First-principles data

We ran DFT (r2SCAN) on CdSnAsSb (R3m) and found that its density of states within about 0.2 eV of the Fermi level is 0.038 states/eV per atom.

When the (010) surface plane of TaNiGe (Pnma) (3.7 Å thick film) is calculated with DFT (LDA), the density of states within about 0.2 eV of the Fermi level is 0.979 states/eV per atom.

We ran DFT-PBEsol on the (11$\bar{2}$0) surface plane of Co$_4$PtNi (P6/mmm) (4.0 Å thick film) and found that its density of states within about 0.2 eV of the Fermi level is 1.188 states/eV per atom, its spin polarisation near the Fermi level is -76.76 % and its largest spin moment on one atom is 1.917 μB.

When the (110) surface plane of Hf$_2$Nb$_2$CN$_3$ (P2/m) (8.0 Å thick film) is calculated with DFT-PBEsol, the density of states within about 0.2 eV of the Fermi level is 0.375 states/eV per atom.

We ran hybrid DFT (HSE06) on the (100) surface plane of RhAu$_3$Cu$_4$ (C2/m) (6.0 Å thick film) (remark: doubtful) and found that its density of states within about 0.2 eV of the Fermi level is 0.221 states/eV per atom.

We ran DFT-PBEsol on the (11$\bar{2}$0) surface plane of Sc$_4$Pt$_2$CuZn (R$\bar{3}$m) (4.6 Å thick film) and found that its density of states within about 0.2 eV of the Fermi level is 0.914 states/eV per atom.

When the (100) surface plane of RbO$_2$F$_2$ (C2/m) (6.7 Å thick film) is calculated with DFT (LDA), the density of states within about 0.2 eV of the Fermi level is 0.238 states/eV per atom.

We ran hybrid DFT (HSE06) on Sn$_3$Te (P4/mmm) and found that its density of states within about 0.2 eV of the Fermi level is 0.361 states/eV per atom.

When Au$_2$AgIn$_2$ (Pmmn) is calculated with DFT (r2SCAN), the density of states within about 0.2 eV of the Fermi level is 0.316 states/eV per atom.

We ran hybrid DFT (HSE06) on TiPd2Au4 (C2/m) and found that its density of states within about 0.2 eV of the Fermi level is 0.384 states/eV per atom.

We ran r2SCAN+rVV10 on NbRu$_2$NiAl$_2$ (Amm2) and found that its density of states within about 0.2 eV of the Fermi level is 0.594 states/eV per atom.

We ran BEEF-vdW on ordered YP$_{0.8}$Sb$_{0.2}$ (R$\bar{3}$m) and found that its density of states within about 0.2 eV of the Fermi level is 0.157 states/eV per atom.

We ran DFT-PBEsol on a slab cut parallel to the (10$\bar{1}$0) plane of WRu$_5$ (~8 Å thick ({11-20} of the parent hexagonal lattice), outermost Ru replaced by Cu) and found that its density of states within about 0.2 eV of the Fermi level is 0.936 states/eV per atom.

We ran DFT-PBEsol on the (001) surface plane of WPt$_2$ (Cmcm) (6.8 Å thick film) and found that its density of states within about 0.2 eV of the Fermi level is 0.543 states/eV per atom.

We ran hybrid DFT (HSE06) on Sn2Te2Se (R-3m) and found that its density of states within about 0.2 eV of the Fermi level is 0.369 states/eV per atom.

When the (001) surface plane of BaPtGa (P2$_1$3) (10.2 Å thick film) is calculated with AM05, the density of states within about 0.2 eV of the Fermi level is 0.496 states/eV per atom.

When the (10$\bar{1}$0) surface plane of Mg$_3$ZnAl$_3$Ge$_2$ (P$\bar{6}$2m) (11.7 Å thick film) is calculated with hybrid DFT (HSE06) (remark: doubtful), the density of states within about 0.2 eV of the Fermi level is 0.227 states/eV per atom.

We ran DFT (r2SCAN) on the (001) surface plane of Al (P4$_1$32) (8.7 Å thick film) and found that its density of states within about 0.2 eV of the Fermi level is 0.365 states/eV per atom.

We ran hybrid DFT (HSE06) on the (10$\bar{1}$0) surface plane of Mg$_2$YPd$_4$Al (R$\bar{3}$m) (5.2 Å thick film) and found that its density of states within about 0.2 eV of the Fermi level is 0.365 states/eV per atom.

We ran hybrid DFT (HSE06) on the (100) surface plane of In$_4$SbTe$_3$ (I4/mmm) (6.1 Å thick film) and found that its density of states within about 0.2 eV of the Fermi level is 0.242 states/eV per atom.

We ran DFT (LDA) on the (100) surface of Ti3Bi (I4/mcm) (10.7 Å film) and found that its density of states within about 0.2 eV of the Fermi level is 1.331 states/eV per atom.

We ran hybrid DFT (HSE06) on a slab cut parallel to the (110) plane of CuAu$_5$Sn$_4$ (thickness ≈ 12 Å, In substituted for the outermost Sn) and found that its density of states within about 0.2 eV of the Fermi level is 0.333 states/eV per atom.

When BaSr$_2$Au$_6$ (P6/mmm) is calculated with DFT (r2SCAN) (remark: doubtful), the density of states within about 0.2 eV of the Fermi level is 0.230 states/eV per atom.

We ran r2SCAN+D3(BJ)-ATM on the (010) surface plane of NbV$_2$C (Cmcm) (4.4 Å thick film) and found that its density of states within about 0.2 eV of the Fermi level is 1.201 states/eV per atom.